DFT results

- stibnite Sb2S3 in Pnma, Si on S's site, on the 4c site with 3 Sb neighbours at a mean 2.75 Å: DD-RSH-CAM (remark: a lower state may be missing; a further charge may be stable) highest thermodynamically stable charge state 4 e, minimum stable charge q_min -2 e
- YAG (YAG) in Ia-3d, interstitial Ni (Ni_i): r2SCAN with HSE06 band edges (remark: a lower state may be missing; a further charge may be stable; the carriers may be the host's own; a charge may not be stable) highest thermodynamically stable charge state 4 e
- BiSbTe3 in P2/m, Cu atom occupying a Sb lattice site (Cu_Sb), an ordered alloy: r2SCAN+rVV10 with HSE06 band edges (remark: a further charge may be stable; this method missed its lab check) highest thermodynamically stable charge state 0.00 e, minimum stable charge q_min -2 e
- arsenic triselenide (As2Se3) in C2/m, Nb atom occupying an As lattice site (Nb_As), on the 4i site with 6 Se neighbours at a mean 2.68 Å: HSE06 hybrid DFT (remark: this method missed its lab check) highest thermodynamically stable charge state 2 e
- Pb2ZrTiO6 in R3m, interstitial Pt: HSE06 hybrid DFT (remark: a lower state may be missing; a further charge may be stable; this method missed its lab check) highest thermodynamically stable charge state 4 e, minimum stable charge q_min 0.00 e
- hafnon (hafnium silicate), W atom occupying a Si lattice site (W_Si): r2SCAN with HSE06 band edges (remark: a further charge may be stable) highest thermodynamically stable charge state 2 e, minimum stable charge q_min -4 e
- luzonite Ga3AlAs4 in P-43m, Zn on Ga's site, an ordered alloy: r2SCAN with HSE06 band edges (remark: this method missed its lab check) highest thermodynamically stable charge state 0.00 e, minimum stable charge q_min -1 e
- GaAlSb2 in P-4m2, interstitial W (W_i), an ordered alloy: r2SCAN+rVV10 with HSE06 band edges (remark: a lower state may be missing; a charge may not be stable) highest thermodynamically stable charge state 2 e
- MgZnO2 in Pmc21, B incorporated on the Zn sublattice, alloy with an ordered atomic arrangement: r2SCAN with HSE06 band edges (remark: this method missed its lab check) highest thermodynamically stable charge state 1 e, minimum stable charge q_min 0.00 e
- rhombohedral Bi2Te3 in R-3m, interstitial P: DD-RSH-CAM (remark: a lower state may be missing; a further charge may be stable; this method missed its lab check) highest thermodynamically stable charge state 3 e, minimum stable charge q_min -1 e
- InAlP2 in P-4m2, interstitial H (H_i): r2SCAN with HSE06 band edges (remark: a lower state may be missing) highest thermodynamically stable charge state 1 e, minimum stable charge q_min -1 e
- 1T-HfS2 in P-3m1, interstitial N: HSE06 hybrid DFT (remark: a lower state may be missing; this method missed its lab check) highest thermodynamically stable charge state 1 e, minimum stable charge q_min -1 e
- magnesium aluminate spinel in Fd-3m, interstitial Zn (Zn_i): HSE06 hybrid DFT (remark: a lower state may be missing; a further charge may be stable; this method missed its lab check) highest thermodynamically stable charge state 2 e
- anatase titanium dioxide, Co atom occupying a Ti lattice site (Co_Ti): r2SCAN with HSE06 band edges (remark: a further charge may be stable; this method missed its lab check) highest thermodynamically stable charge state 4 e, minimum stable charge q_min -2 e
- rocksalt lead selenide, interstitial As (As_i): r2SCAN+rVV10 with HSE06 band edges (remark: a lower state may be missing; a charge may not be stable; a further charge may be stable; this method missed its lab check) highest thermodynamically stable charge state 3 e
- InAl3P4 in P-43m, Ir on Al's site, an ordered alloy: HSE06 hybrid DFT (remark: a charge may not be stable) highest thermodynamically stable charge state 2 e, minimum stable charge q_min -2 e
- antimonselite (antimony selenide), N atom occupying a Se lattice site (N_Se), on the 4c site with 3 Sb neighbours at a mean 2.87 Å: HSE06 hybrid DFT (remark: a charge may not be stable; a further charge may be stable; not checked against measurements) highest thermodynamically stable charge state 4 e
- wurtzite ZnO in P63mc, Si on O's site: r2SCAN with HSE06 band edges highest thermodynamically stable charge state 6 e
- MgZn7Se8 in F-43m, Sb on Mg's site, an ordered alloy: DD-RSH-CAM highest thermodynamically stable charge state 3 e, minimum stable charge q_min -1 e
- ScAl7N8 in Cm, Gd atom occupying a Sc lattice site (Gd_Sc), an ordered alloy: HSE06 hybrid DFT highest thermodynamically stable charge state 1 e, minimum stable charge q_min 0.00 e
- hexagonal molybdenum ditelluride, K atom occupying a Mo lattice site (K_Mo): r2SCAN+rVV10 with HSE06 band edges (remark: a further charge may be stable) highest thermodynamically stable charge state 1 e, minimum stable charge q_min -2 e
- Al2SbAs in P-4m2, Ta atom occupying an Al lattice site (Ta_Al), an ordered alloy: DD-RSH-CAM (remark: a charge may not be stable) highest thermodynamically stable charge state 2 e
- In3AlAs4 in P-43m, interstitial Mn, an ordered alloy: r2SCAN+rVV10 with HSE06 band edges (remark: a lower state may be missing; a further charge may be stable) highest thermodynamically stable charge state 2 e, minimum stable charge q_min 1 e